Simulation summary

compound	space group	functional	remark	mixing enthalpy with respect to P3m1 Zn₂STe and P3m1 Hg₂STe [meV atom⁻¹]
ordered Zn₀.₇₅Hg₀.₂₅S₀.₅Te₀.₅	P3m1	Stillinger-Weber (force field)	doubtful: the cell and its end members may not have kept one structure	-0.825